DFT results

r2SCAN+rVV10 run on TiO2 anatase, biaxially strained (112) film, ε = -3%, space group C2/c (remark: not checked against measurements) finished: strain energy referenced to the fully relaxed, stress-free cell = 46.1 meV per formula unit, mean of the two in-plane principal stresses (tension taken as positive) = -7.4 GPa